r2SCAN+rVV10 run on Li5PS (P4/mmm) finished: density = 1.65 g/cm³, energy above competing phases = 48 meV/atom, cohesive energy = 3.16 eV/atom
r²SCAN run on Tl2SrO4 (Pnma, No. 62) finished: density = 9.16 g/cm³, energy above competing phases = -33 meV/atom, cohesive energy = 3.96 eV/atom
r2SCAN+U run on hollandite-type RbCr4O8 finished: density = 4.90 g/cm³, energy above competing phases = 19 meV/atom, states at Fermi level = 0.21 per eV per atom
r²SCAN run on CsPd3PbS2 (R-3m, No. 166) finished: density = 6.10 g/cm³, energy above competing phases = 108 meV/atom, cohesive energy = 3.68 eV/atom, states at Fermi level = 0.38 per eV per atom